Formula  Symmetry  System  Theory  Remark  Result
parallel bilayer of boron phosphide on MoS2 with its upper layer shifted 7/12 of the cell's long diagonal from AbA Ab stacking  -  sites lettered from the bottom, anions in capitals, strained to a common lattice, AbA Bc is at 1/3  r²SCAN+rVV10  not checked against measurements  energy relative to AbA Bc stacking 33.26 meV per unit cell; spacing of the atomic planes bounding the van der Waals gap 3.593 angstrom; electrostatic potential of the top vacuum region relative to the bottom one 173.5 mV
the gas-phase dissociative ionization e⁻ + ZnMe(SH) → ZnMe⁺ + SH + 2 e⁻  -  -  ωB97M-V//ωB97X-D3(BJ)  not checked against measurements  Eth (thermochemical, 0 K) 10.97 eV
gaseous Fe(CO)2(NO)2  -  name: dicarbonyldinitrosyliron  r²SCAN-D4//ωB97X-D3(BJ)  not checked against measurements; not a one-electron transition, so may not be a spectrum's first strong band  anion VDE 2.53 eV
α-cristobalite SiO2(101) with 4.9 single Si-OH groups per nm²  -  etch step (*O)3Si(OH) + HF(g) → (*O)3SiF + H2O(g) (HF replacing OH, with a neighbouring group of the surface as the proton's relay), 1.63 nm² surface cell  ωB97M-V//r²SCAN+rVV10 with a CCSD(T) cluster correction  r2SCAN+rVV10 missed its lab check on barriers  reaction barrier with respect to the adsorbed reactant 1.92 eV; energy of the TS referenced to the separated reactants 1.31 eV; reverse activation barrier relative to the adsorbed products 1.80 eV
the reaction Si3H8* → SiH3SiH2* + SiH3* on Si-terminated tetragonal MoSi2(112) precovered with 16.9 Si per nm²  -  1.24 nm² cell  harmonic transition-state theory on rev-vdW-DF2  this method missed its lab check on clean surfaces' barriers; the surface itself rearranges; the layer rearranges into a lower form than its reference; the layer has a lower arrangement that the search missed; counts from the reactant's rearranged layer  log10 of the forward rate constant in s⁻¹ at 200 °C 4.6; log10 of the forward rate constant in s⁻¹ at 300 °C 6.0; log10 of the forward rate constant in s⁻¹ at 400 °C 6.9; log10 of the site-normalized backward rate constant in s⁻¹ at unit coverages, 300 °C -6.0
gaseous InMe3(SMe2)  -  name: (dimethyl sulfide)trimethylindium  ωB97M-V without VV10//ωB97X-D3(BJ)  -  μ 3.60 D
hydrogen-passivated Si(100)-2×1 surface with a single H on every dimer atom  -  C atom (in C6H15O3Si; bonded to 3 H and C; one of 3 alike) of the adsorbed product of the step Si-H* + Si(OEt)4 → Si-Si(OEt)3* + EtOH, adsorption density 0.85 nm⁻²  r²SCAN on r²SCAN+rVV10 geometries  the product may have lower forms  atoms-in-molecules (AIM) charge on C in the ground state 0.01 e; QTAIM charge of C in the presence of the core hole, including the hole's charge -1.09 e; increase in the adsorbate's Bader electron population with the core hole (an overestimate of the charge transfer) 0.34; max–min spread in initial-state C 1s chemical shifts among like atoms 0.10 eV
amorphous In-Ga-Zn oxide (In:Ga:Zn = 2:1:1)  -  O atom (bonded to 3 In and 1 Zn at 2.04 to 2.16 Å), defect-free, quenched sample 2  r²SCAN with semicore states  such values missed their lab check; a learned potential made the glass  oxygen-17 quadrupolar coupling C_Q -3.34 MHz
amorphous Al2O3 with 7.2 OH per nm²  -  reaction Ru(tmm)(CO)3 → Ru(tmm)(CO)2* + CO (Ru(tmm)(CO)3 = tricarbonyl(trimethylenemethane)ruthenium) at a full inhibitor layer of aniline (bound by aniline + OH* → C6H6N* + H2O; 4.5 per nm²), less one molecule per cell,, 1.11 nm² cell, gas at 10 Pa  transition-state theory on HSE06-D3(BJ)//r²SCAN+rVV10  not checked against measurements; from a constrained structure, not a true saddle; one patch of a glass that a learned potential made; the final products' energy is unknown; the slab has a lower form; with estimated vibrations  lg(r_net / s⁻¹) per site, competing pathways excluded, T = 150 °C -40.9; lg(r_net / s⁻¹) per site, competing pathways excluded, T = 250 °C -33.2; lg(r_net / s⁻¹) per site, competing pathways excluded, T = 350 °C -27.9
bare amorphous HfO2 substrate  -  MoCl5 adsorbed on a full inhibitor layer of aniline (bound by aniline → C6H6N* + H*; 1.7 per nm²), less one molecule per cell,, 1.19 nm² supercell  rev-vdW-DF2//r²SCAN+rVV10  not checked against measurements; includes a rearrangement of the surface; one patch of a glass that a learned potential made; the reference layer relaxed to a lower form  molecular adsorption energy (negative if bound) -2.51 eV
beta-Si3N4  P6_3/m  v_N-H_i associate, charge -3, spin 1/2, on the N site with 3 Si at a mean 1.74 Å, about Cs symmetry, nucleus: N with 3 Si at 1.68 to 1.96 Å, 1.96 Å from the atom with the most spin, mean of 2 alike  r²SCAN on HSE06 geometries  in a test radical the isotropic part was over 25% off the all-electron value  a_iso(¹⁴N) 11.8 MHz; nitrogen-14 anisotropic hyperfine parameter (A∥ − a)/2 0.99 MHz
polar orthorhombic (Pca21) ZrO2 with Ba on 3.12% of the cation sites and compensating vacancies on 1.56% of the O sites  -  (111) film at +3% biaxial strain, one quasi-random Zr31BaO63 cell, uniform polarization reversal with oxygen crossing the cation planes, through Pbcm  LDA  not checked against measurements  barrier height for polarization switching 151.6 meV per formula unit; E_reversed − E_initial (dopants fixed in place) 1.9 meV per formula unit; Ps = ΔP/2 along the c axis 71.4 μC/cm²
dissociative electron attachment to gas-phase SeCl producing Se⁻ and Cl  -  -  ωB97M-V//ωB97X-D3(BJ)  not checked against measurements  Eth (thermochemical, 0 K) 0.74 eV
Ti at the (210)[001] Σ5 STGB of bcc Mo  -  substitutional solute on the Mo site, 1.13 atoms nm⁻²  LAK + Landauer transport  the same calculation in r2SCAN missed its lab check on pure metals' clean boundaries; the solute hardly binds there; the solute's site lies off the boundary plane; may not be converged  change in specific resistance relative to the clean grain boundary 0.038 fΩ m²; RA product 1.03 fΩ m²; mean electron reflection probability 54.6 %; area-normalized Landauer conductance 0.5302 ×10¹⁵ S/m²
the gas-phase dissociative electron attachment e⁻ + YCl2(OiPr) → YCl2⁻ + OiPr  -  -  B2GP-PLYP-D3(BJ)//ωB97X-D3(BJ)  not checked against measurements  Eth (thermochemical, 0 K) 3.62 eV
gas-phase reaction between AlH(CH3)2 and SiH2 yielding the insertion product Al(SiH3)(CH3)2  -  -  ωB97X-D3(BJ)  -  d(Al–H) of the broken bond in the product 3.29 angstrom; MBO of the broken Al–H bond in the product 0.00; distance between the newly bonded Al and Si atoms in the product 2.45 angstrom; product Mayer bond order for the newly created Al–Si bond 0.90; distance between the newly bonded Si and H atoms in the product 1.49 angstrom; product Mayer bond order for the newly created Si–H bond 0.94
InGaZnO4 (indium gallium zinc oxide)  P2/m  Hf_In-O_i associate, Ga and Zn ordered in rows, charge +2, spin 1/2, on the In site with 6 O at a mean 2.19 Å, about Cs symmetry, nucleus: O with 1 O at 1.32 Å, 1 Ga at 2.22 Å and 1 Hf at 2.30 Å, part of the defect and with the most spin  r²SCAN on HSE06 geometries  in a test radical the isotropic part was over 25% off the all-electron value  isotropic ¹⁷O hyperfine constant A_iso -62.6 MHz; anisotropic ¹⁷O hyperfine coupling constant b (A∥ = a + 2b) -83.0 MHz
tetragonal (P42/nmc) Hf0.5Zr0.5O2 with Mg on 9.38% of the cation sites and compensating vacancies on 4.69% of the O sites  -  stress-free, one quasi-random Zr15Hf14Mg3O61 cell  r²SCAN  the same calculation in r2SCAN+rVV10 missed its lab check  energy relative to the polar o-phase (Pca2_1) -11.2 meV per formula unit
carbon-doped oxide (SiCOH) with two CH3 for every three Si (amorphous Si27C18O45H54 model)  -  reaction Si-CH3 + NH3 → Si-NH2 + CH4 of one molecule with one Si-CH3 bond, one bond selected for low ETS, r = 1.83 Å, θ(Si–C–X) = 110°/110°/113°, nearest neighbors of attacked Si: 3 O and 1 C, of leaving C: 3 H and 1 Si  r²SCAN on r²SCAN+rVV10 geometries  the same calculation in r2SCAN+rVV10 missed its lab check on reaction energies; the glass is a bond-switching model  net reaction energy (zero at infinitely separated molecule and glass, byproduct evolved as free gas, exothermic negative) -0.76 eV
gas-phase reaction SiMe3(iBu) → SiHMe3 + Me2C=CH2  -  -  ωB97M-V//PBE0-D3(BJ)  not checked against measurements  ΔH‡_298K for a single step 336.5 kJ/mol; Gibbs activation energy of the one-step reaction at 298 K and 1 bar 339 kJ/mol; Gibbs activation energy of the one-step reaction at 500 K and 1 bar 341 kJ/mol; Gibbs activation energy of the one-step reaction at 700 K and 1 bar 343 kJ/mol
gas-phase ion-pair dissociation e⁻ + WFCl2 → WFCl⁺ + Cl⁻ + e⁻  -  -  r²SCAN-D4//ωB97X-D3(BJ)  not checked against measurements  Eth (thermochemical, 0 K) 8.95 eV
formerly bare c-TaN(100) after exchanging 1.3 N per nm² for Cl at 3 Cl per N  -  0.77 nm² surface cell  r²SCAN+rVV10  r2SCAN+rVV10's magnetism here may be an artefact; the starting surface has a lower form  electron work function 4.99 eV; work-function difference, modified minus unmodified surface 1.87 eV
gas-phase reaction InMe2(nBu) → InHMe2 + C4H8  -  C4H8: 1-butene  ωB97M(2)//PBE0-D3(BJ)  not checked against measurements  ΔH‡_298K for a single step 141.7 kJ/mol
free-standing (001) slab of polar orthorhombic (Pca21) ZrO2 with 6 cation layers  -  polar axis c, in-plane lattice relaxed, with areas as cut, with 1 × (OH⁻ added on the positive face and H⁺ added on the negative face) per 27 Å² cell  one-shot HSE06 on r²SCAN+rVV10 orbitals and geometries  this method missed its lab check; sensitive to the arrangement of H; the k-mesh can miss a band edge  E_vac − E_VBM(bulk) at the positive polar surface 7.46 eV; bulk-referenced ionization potential of the negatively polarized surface 7.45 eV
SrHgPb intermetallic  P6_3mc  geometry optimized at the r²SCAN level  LAK  -  ρ₀λ product along a (constant mean free path approximation) 98.6 ×10⁻¹⁶ Ω m²; ρ₀λ product along c (constant mean free path approximation) 132 ×10⁻¹⁶ Ω m²; ratio λ/⟨σ⟩ of mean free path to direction-averaged conductivity (constant λ) 108 ×10⁻¹⁶ Ω m²
EtCp adsorbed on Ni(111)  -  -  rev-vdW-DF2  this method missed its lab check  formation energy relative to CH4(g) and H2(g) 5.21 eV
oxygen vacancy (V_O) in amorphous indium gallium zinc oxide with In:Ga:Zn = 1:3:2  -  simulation cell of 168 atoms, sample ID 7  HSE06  a learned potential made the glass; not checked against measurements; the RPA puts such levels lower in energy  Ec − E(+2/0), lowest-energy site for each charge state 0.49 eV
Ruddlesden-Popper Sr3Ti2O7 supercell (2 f.u.) containing 2 La on the Sr sublattice and 2 Sc on the Ti sublattice  -  lowest arrangement found, stress-free, space group P-1, the ideal Ruddlesden-Popper cell's axes a ≤ b  PBEsol on r²SCAN+rVV10 geometries  not checked against measurements  average a-axis dynamical effective charge of strontium 2.48 e; average Born effective charge of Sr along the b axis 2.50 e; average Born effective charge of Sr along the c axis 2.59 e; average a-axis dynamical effective charge of lanthanum 3.81 e; average Born effective charge of La along the b axis 3.83 e; average Born effective charge of La along the c axis 4.44 e
a parallel bilayer of BN in Ab Bc stacking  -  under a vertical pressure of 0.5 GPa, sites lettered from the bottom, anions in capitals  optB86b-vdW  not checked against measurements  electrostatic potential of the top vacuum region relative to the bottom one 155.5 mV; rigid-layer shear (C) mode frequency 38.3 cm⁻¹; rigid-layer breathing mode frequency 95.5 cm⁻¹; site-averaged interlayer electrostatic potential difference φ_upper − φ_lower 150.8 mV
the gas-phase ion-pair formation e⁻ + SnF4(NH3) → SnF4⁻ + NH3⁺ + e⁻  -  -  B2GP-PLYP-D3(BJ)//ωB97X-D3(BJ)  not checked against measurements  Eth (thermochemical, 0 K) 8.77 eV
gas-phase dissociative electron attachment e⁻ + TaF5(NCMe) → TaF5⁻ + MeCN  -  NCMe: acetonitrile  B2GP-PLYP-D3(BJ)//ωB97X-D3(BJ)  not checked against measurements  Eth (thermochemical, 0 K) -0.06 eV
zinc-blende GaP  F-43m  O_P-Zn_Ga associate, total magnetization (μB): 0 for q = 0, 1 for q = -1  HISS + one-dimensional multiphonon theory with HSE06 coupling  one charge is never the lowest (negative U); one vibration describes it poorly; from an extrapolated curve; such values missed their lab check badly, and real capture can be far faster  direct NMP electron capture cross section, 300 K, charge state 0 1e-13 cm²